silver at the (21-31) twin interface in hexagonal close-packed ruthenium, substitutional solute on the Ru site, 1.07 atoms nm⁻² / LAK + Landauer transport (remark: the same calculation in r2SCAN missed its lab check on pure metals' clean boundaries; may not be converged) / added area-specific resistance vs. the undoped boundary 0.044 fΩ m² / resistance–area product (RA) 0.822 fΩ m² / mean electron reflection probability 55.6 % / Landauer conductance per unit area 0.6756 ×10¹⁵ S/m²
cubic gallium phosphide, defect pair of an arsenic atom occupying a phosphorus lattice site and a phosphorus vacancy, in the lowest-energy configuration along its migration path / DFT (PBEsol) (remark: not checked against measurements) / relaxation volume (charge state +1, electron reservoir at the VBM) -3.6 Å^3 / defect relaxation volume in charge state +1 at EF = E_CBM -7.0 Å^3
clean GaN(0001) with N adatoms, strained by −1.5% in its plane, reaction 2 N (adatoms) → N2(g) (desorption of a group V dimer) at two adatoms in neighbouring hollows (bare N and bare N), not counting the cost of moving one adatom there from the 2×2 pattern, 1.02 nm² cell / r²SCAN+rVV10 (remark: not checked against measurements; a spin crossing wasn't calculated; a structure isn't fully relaxed; its electronic state is in doubt; the forward barrier counts from a state in which a bond has already changed; the path was followed in a higher electronic state) / transition-state energy relative to an intermediate 2.84 eV
zincblende boron nitride, tungsten atom occupying a boron lattice site, electrically neutral, paramagnetic with 1 unpaired e⁻ / HSE06 (partly with r²SCAN force constants) + T-matrix (remark: not checked against measurements; leaves out scattering by the defect's spin or reorientation; from a small supercell, whose images affect the defect strongly; the force constants are rough) / f_res,min from the phonon scattering phase shifts, sharp or broad resonance 2.5 THz
gas-phase ZrH3Cl···BH3 adduct formed prior to ligand exchange to ZrH4 and BH2Cl, multiplicity = 1 / ωB97X-D3(BJ) / molar entropy at 298 K and 1 bar referenced to the isolated reactants -143.7 J/(mol K) / d(Zr–B) of the additional bond between the reactants 2.27 Å / Zr-B MBO (additional reactant–reactant bond) 0.56 / d(Zr–H) of the additional bond between the reactants 2.09 Å / Zr-H MBO (additional reactant–reactant bond) 0.26 / d(H–B) of the additional bond between the reactants 1.26 Å
niobium carbide (Fm-3m), solute V atoms, rich limits from the elemental reference phases or the onset of spontaneous vacancy formation, neglecting secondary compound phases / optB86b-vdW on r²SCAN geometries (remark: not checked against measurements; this route is in doubt) / activation energy for interstitial diffusion at equilibrium under Nb-rich conditions, referenced to the most stable site 7.86 eV / activation energy for interstitial diffusion at equilibrium under C-rich conditions, referenced to the most stable site 7.99 eV
reaction CuI* → Cu* + I* on Al-terminated θ-CuAl2(001) precovered with 19.2 H per nm², cell cross-section 1.46 nm^2 / RPBE//rev-vdW-DF2 (remark: this method puts whole depositions too far uphill; the layer rearranges into a higher form than its reference, and a lower one may exist) / reaction energy at infinite separation of the adsorbed species 0.20 eV
Si–O bond cleavage in SiF3-OHf(OH)3 (hafnium silicate cluster model) by HF2⁻ in aqueous solution, 3 added explicit waters, c(etchant) = 1 mol/L, along the associative path / PBE0-D3(BJ)/SMD//B3LYP-D4 (remark: this method missed its lab check; includes the metal's uptake of water; the metal may hold too few waters; forms with a further bridge, which can be much lower, were left out) / relative free energy ΔG of the adduct INT3 at 25 °C with the separated reactants as reference -67.4 kJ mol⁻¹ / Gibbs free energy of the fourth transition state (Si-O bond cleavage) relative to the separated reactants at 25 °C -16.0 kJ mol⁻¹ / Gibbs free energy of the product complex relative to the separated reactants at 25 °C -58.9 kJ mol⁻¹
clean a-InGaZnO4 slab, surface In atom (bonded to 3 O, and to N of the adsorbate; 1.0 Å below the adsorbate-free surface's top heavy atom) beside the adsorbed product of the step Hf(NMe2)3* → Hf(NMe2)2* + NMe2* (earlier: Hf(NMe2)4 dissociates at its bond to NMe2), θ = 0.86 nm⁻² / PBEsol ΔSCF on r²SCAN+rVV10 geometries (remark: its lab check passed, but had no case like this; one small patch, and a learned potential made the glass; the product may have lower forms) / In 3d5/2 relative binding energy (substrate line set to zero) -0.02 eV
Ga2O3 (amorphous), Ga atom (bonded to 4 O at 1.82 to 1.89 Å) (the 2nd highest in coupling of 4 such), pristine, quenched model 8 / DFT (r2SCAN) (remark: such values missed their lab check; a learned potential made the glass; the sign means little, as η is near 1) / C_Q (e²qQ/h) of ⁷¹Ga 18.1 MHz / ηQ 0.99
amorphous oxide with a metal composition of In:Ga:Zn = 5:1:6, Zn atom (bonded to 5 O at 1.98 to 2.21 Å), pristine, quenched model 5 / DFT (r2SCAN) (remark: such values missed their lab check; a learned potential made the glass) / QCC C_Q for Zn-67 -18.2 MHz / ηQ 0.70
reaction Rh(hfac)(CO)2* + H* → Rh(CO)2* + Hhfac* on Rh(211), Hhfac: hexafluoroacetylacetone (enol), hfac: hexafluoroacetylacetonate / optB88-vdW//rev-vdW-DF2 (remark: this method puts whole depositions too far uphill) / reaction energy at infinite separation of the adsorbed species -0.22 eV
O vacancy with one H inside, in amorphous InGeO (cation ratio In:Ge = 5:1) / DD-PBE0 (remark: a learned potential made the glass; not checked against measurements) / σ over sites of the H insertion energy per atom, from H2 gas into the vacancy, empty charge state 0, filled charge state +1, EF = CBM 0.31 eV / σ over sites of the H insertion energy per atom, from H2 gas into the vacancy, empty charge state +2, filled charge state +1, EF = CBM 0.43 eV
HZO (Pc), defect pair of an yttrium atom occupying a zirconium lattice site and an oxygen vacancy, polar orthorhombic phase, Hf and Zr in alternate (001) planes, charge 0, spin 1/2, on the O site with 1 Hf and 2 Zr at a mean 2.11 Å, about C1 symmetry, nucleus: O with 2 Zr at 2.06 to 2.28 Å and 2 Hf at 2.13 to 2.25 Å, 5.48 Å from the atom with the most spin / hybrid DFT (HSE06) / isotropic hyperfine interaction with the oxygen-17 nucleus -9.77 MHz / anisotropic part b of the ¹⁷O hyperfine interaction (A∥ = a_iso + 2b) -1.64 MHz / ¹⁷O quadrupolar coupling constant CQ -1.12 MHz / quadrupolar asymmetry parameter ηQ 0.25 / spin density integrated over the atom's Voronoi cell 0.010 electrons / l = 0 projected spin population in the atom's PAW sphere 0.001 electrons
single Y atom on freestanding InSe monolayer with one Se vacancy in the top Se layer, adsorbed from below / r²SCAN+rVV10 / electrons lost by Y according to Bader charge analysis 1.44 e / μ_Y (Hirshfeld) 0.73 Bohr magnetons / total magnetic moment 1 Bohr magnetons / nearest-neighbour Y–Se distance 2.69 Å
atomic P on the Mo(100) surface, 1.3 P atoms/nm², most stable site / r²SCAN+rVV10 on rescaled rev-vdW-DF2 geometries (remark: the same calculation in rev-vdW-DF2 missed its lab check on pure metals) / binding energy of P to the surface with respect to gaseous PH3 minus 3/2 H2 (negative when exothermic) -3.41 eV